Compound, Space group, Case, Method, Remark, Result
PtY₂, Cmc2₁, -, DFT-r2SCAN, -, zz component of the Pt electric-field-gradient tensor in its principal axis system -15.1 ×10²¹ V/m²; Pt quadrupolar asymmetry parameter ηQ 0.33
CdLi₃F₆, R3, -, DFT-HSE06, -, calculated band-gap energy 0.33 eV
ScP₂S₆, R3, -, r²SCAN+rVV10, -, rms displacement of Sc along c at 298 K 0.133 Å; rms vibrational amplitude of scandium in a direction perpendicular to c at 298 K 0.109 Å; rms displacement of P along c at 298 K 0.117 Å; rms vibrational amplitude of phosphorus in a direction perpendicular to c at 298 K 0.105 Å; rms displacement of S along c at 298 K 0.137 Å; rms vibrational amplitude of sulfur in a direction perpendicular to c at 298 K 0.124 Å
Mn₂(SO₄)₃ (manganese(III) sulfate), R-3, T/K = 600, r²SCAN+U, -, a-axis κph within one 100 nm crystallite 1.3 W/mK; κL along b in a single 100 nm grain 1.3 W/mK; κL ∥ c (within one 100 nm grain) 1.1 W/mK
Ir₂RuNi₂, Immm, -, r²SCAN + SOC, -, Ni orbital moment for magnetization along the a axis 0.019 μ_B; Ru orbital moment for magnetization along the a axis -0.018 μ_B; Ir orbital moment for magnetization along the a axis 0.027 μ_B; m_orb(Ni) for M ∥ b 0.028 μ_B; m_orb(Ir) for M ∥ b 0.044 μ_B
V₂NaRb₃Cl₉, C2/m, -, r²SCAN+U+rVV10 shifted to the HSE06 gap, -, calculated excess of the optical onset over the energy gap 0.00 eV; direct absorption edge (α = 10 μm⁻¹) 0.58 eV; direct-transition absorption coefficient α(589 nm) 0.00 per μm; ideal PCE at 0.5 μm absorber thickness (direct transitions only) 5.2 %
Ir₂Mg₂SrB, P4/mmm, -, DFT-r2SCAN, -, zz component of the Ir electric-field-gradient tensor in its principal axis system -25.0 ×10²¹ V/m²; Ir quadrupolar asymmetry parameter ηQ 0.91; magnitude of CQ(Ir) 493 MHz; highest ν_NQR(Ir) 279 MHz
hafnon (hafnium silicate), -, nearest-neighbor Al_Si–La_Hf pair, DFT-r2SCAN, Al_Si–La_Hf can rearrange into a lower defect, E(0/-) - E_VBM 0.13 eV